Q: What does r²SCAN give for Zr2Ag3Al2 (Cmmm)?
A: The electrons per atom (filled shells, Zr 4d) is 3.2, the band centre from the Fermi level (filled shells, Zr 4d) is -2.09 eV, the electrons per atom (filled shells, Ag 4d) is 9.8, the band centre from the Fermi level (filled shells, Ag 4d) is -4.85 eV, the electrons per atom (filled shells, Al 3p) is 2.3 and the band centre from the Fermi level (filled shells, Al 3p) is -3.30 eV.

Task: estimate the r²SCAN result for IrRh$_3$Na$_4$S$_8$ (R$\bar{3}$m).
Answer: electrons per atom (filled shells, Rh 4d) 7.8, band centre from the valence band top (filled shells, Rh 4d) -2.52 eV, electrons per atom (filled shells, Ir 5d) 7.6, band centre from the valence band top (filled shells, Ir 5d) -2.56 eV, electrons per atom (filled shells, S 3p) 4.7 and band centre from the valence band top (filled shells, S 3p) -3.54 eV

Task: estimate the r²SCAN result for BiGa$_2$AlB$_4$O$_{12}$ (C2).
Answer: electrons per atom (filled shells, O 2p) 5.0 and band centre from the valence band top (filled shells, O 2p) -3.41 eV

Task: estimate the r²SCAN result for Al$_4$GaCuSe$_8$ (P$\bar{4}$2m).
Answer: electrons per atom (filled shells, Cu 3d) 9.8, band centre from the valence band top (filled shells, Cu 3d) -1.25 eV, electrons per atom (filled shells, Ga 4s) 1.0, band centre from the valence band top (filled shells, Ga 4s) -8.29 eV, electrons per atom (filled shells, Ga 4p) 1.7 and electrons per atom (filled shells, Al 3p) 1.6